DFT results

Within r2SCAN, cleavage on the (100) plane of iridium oxide (No. 136) (rutile-type, interlayer spacing 0.53 Å at the cleavage plane, O as the top layer of each surface) is found to have a density of broken bonds of 14.1 per nm² and a longitudinal elastic stiffness along the plane's normal of 339 GPa.